According to WC, InN4ScY2 (Pmmm) (at 10 GPa) has a calculated direct band gap of 0.652 eV.
At the HSE06+D3(BJ) level, Br3ClSe4V4 (Cm) (remark: doubtful: the cell and its end members may not have kept one structure) shows an alloy formation enthalpy from the P21/m parent compounds VSeBr and VSeCl of 1.567 meV atom⁻¹.
According to optB88-vdW, Ti2HfCN2 (I4/mmm) has a formation energy of -1.70 eV per atom.
According to DFT (PBEsol), Mg2P2Sr (P-3m1) has a volume per atom of 22.7 A^3/atom.
According to DFT (PBEsol), Al3InP2Sb2 (Cm) ((001) plane strained biaxially by +2%) has a wavenumber of the lowest-lying optical phonon at the Brillouin zone centre (negative if imaginary) of 52.74 cm^-1.
At the hybrid DFT (HSE06) level, TiPdZnAl (F-43m) shows a calculated electronic band gap of 0.00 eV.
According to hybrid DFT (HSE06), AgCl4Cs2I2Li3 (P1) (remark: doubtful: it includes the strain energy of another functional's geometry) has an alloy formation enthalpy from the P21/m parent compounds CsLi2Cl2I and CsAg2Cl2I of -0.586 meV atom⁻¹.
According to HISS+SOC, AlNiSr2 (R3m) has a calculated electronic band gap of 0.00 eV.
At the rev-vdW-DF2 level, AlHfNi6 (P-6m2) shows a DOS near E_F (about ±0.2 eV) of 0.820 states/eV per atom.
According to MACE-MPA-0 (machine-learned potential), InPt2Sc3 (P4/mmm) has a bulk modulus B of 97 GPa.
At the PET-OMat-S (machine-learned potential) level, As2CdMgP2Sn2 (P1) (ε = +3% along [100], all other strain components zero) shows a wavenumber of the lowest-lying optical phonon at the Brillouin zone centre (negative if imaginary) of 59.55 cm^-1.
According to PBEsol+SOC, PtAu2 (P-3m1) has a DOS near E_F (about ±0.2 eV) of 0.433 states/eV per atom and a Fermi velocity averaged over the Fermi surface of 7.394 10⁵ m/s.
According to PET-MAD-S 1.6 (machine-learned potential), Hf3SeS2 (Cmcm) has a bulk modulus B of 149 GPa.
At the DFT (PBEsol) level, F6Li2Si (P-31m) shows an elastic stiffness c33 of 162.6 GPa, an elastic stiffness c44 of 36.73 GPa, a ν (Hill average) of 0.235, a longitudinal sound speed in the polycrystalline material of 6.195 km s⁻¹, a speed of sound (shear waves, polycrystal) of 3.644 km s⁻¹ and a Debye temperature (elastic) of 574.2 K.
At the DFT (LDA) level, Al2InP2Sb (Cm) shows a bulk modulus B of 72 GPa.
According to HSE06+BSE, Li2O (Pnma) (-2.4% biaxial strain in the (001) plane) has a binding energy E_bind of the lowest momentum-direct exciton of 0.989 eV, an E_opt (first bright exciton) of 6.836 eV and a refractive index at 589 nm including excitonic effects of 1.800. As measured, unstrained Li2O (Fm-3m) has a refractive index of 1.644 (at 589.3 nm, 293 K).
At the EAM (force field) level, AgCu5 (P4/mmm) shows a volume per atom of 12.8 A^3/atom.
According to DFT (r2SCAN), Ge3O8Ti (Pmmm) (same cell size and shape as Ge3SiO8) has a mean nearest-neighbour (NN) spacing of 1.851 Å and an average nearest-neighbor distance at the 6-coordinate Ti site of 1.893 Å.
At the HSE06+D3 level, Ga4Se3Te3 (Cm) shows a calculated electronic band gap of 1.00 eV.
At the DFT (PBEsol) level, AsBa2Cl2SbSr2 (P2/m) (remark: doubtful) shows a reciprocal of the direction-averaged inverse hole effective mass of 0.517 mₑ.
At the DFT (LDA) level, N6V5W (P-62m) shows a formation energy of -1.47 eV per atom.
At the hybrid DFT (HSE06) level, Ag2BeSe4Sn (I-4) shows a formation energy of -0.48 eV per atom.
According to DFT (PBEsol), ScSi4TiZr4 (P4/m) has a wavenumber of the lowest-lying optical phonon at the Brillouin zone centre (negative if imaginary) of 128.7 cm^-1, a phonon-limited basal-plane resistivity at 300 K of 88.46 μΩ cm, an e-ph resistivity at 300 K (I ∥ c) of 66.48 μΩ cm, an electron-phonon coupling parameter of 0.440 and an electron mean free path at 300 K of 2.509 nm.
At the PET-OMat-S (machine-learned potential) level, AgCu3V6 (Amm2) shows a Hill-averaged shear modulus G_H of 50.18 GPa, a Young's modulus (Voigt–Reuss–Hill average) of 136.1 GPa, a maximum zone-centre vibrational frequency of the computational cell of 297.2 cm^-1, an alloy formation enthalpy from the I4/mmm parent compounds V3Ag2 and V3Cu2 of 26.93 meV atom⁻¹, a ν (Hill average) of 0.356 and a longitudinal sound speed in the polycrystalline material of 5.485 km s⁻¹.
According to DFT (r2SCAN), HfPdGe (P63mc) (remark: doubtful) has a resistivity ρ at 300 K of 60.9 μΩ cm.
At the AM05 level, β-Nb2C (P-31m) (remark: without LO-TO splitting) shows a top zone-centre optical mode of 675 cm^-1.
According to DFT (PBEsol), Ag8In (I4/mmm) has a wavenumber of the lowest-lying optical phonon at the Brillouin zone centre (negative if imaginary) of 88.23 cm^-1.
At the DFT (r2SCAN) level, Ga2Na2O2SSe (Pm) shows an average electron effective mass of 0.28 mₑ.
At the hybrid DFT (HSE06) level, Bi2CaMg2 (P-3m1) (at 2 GPa) shows a calculated direct band gap of 1.273 eV.
According to DFT (PBEsol), As2In3P (I-4m2) has a Hill-averaged shear modulus G_H of 27.94 GPa, a Young's modulus (Voigt–Reuss–Hill average) of 72.36 GPa, an elastic stiffness c11 of 102.2 GPa, an elastic stiffness c12 of 28.12 GPa, an elastic stiffness c13 of 46.65 GPa and an elastic stiffness c33 of 82.53 GPa.
At the vdW-DF-C09 level, Ag2BaGeSSe3 (P1) (uniaxial strain ε = -2% along [100]) shows a calculated electronic band gap of 0.29 eV.
At the DFT (LDA) level, Cl4GaHg (P-1) shows a calculated direct band gap of 2.662 eV.